formula	case	theory	remark	Hf 4f7/2 binding energy shift relative to the substrate peak [eV]	initial-state contribution to the Hf 4f7/2 core-level shift relative to the substrate peak [eV]	screening component of the substrate-referenced hafnium 4f7/2 binding-energy shift [eV]
(-111)-oriented monoclinic HfO2 after surface hydroxylation (2.3 × 10¹⁴ terminal and 2.3 × 10¹⁴ bridging OH groups/cm²)	surface Hf atom (bonded to 6 O, and to N of the adsorbate; 1.5 Å below the adsorbate-free surface's top heavy atom) beside intact adsorbed NEt3, adsorbate coverage of 0.76 per nm²	r²SCAN ΔSCF on r²SCAN+rVV10 geometries	its lab check passed, but had no case like this; less sure for a transition metal in a compound	0.23	0.22	0.01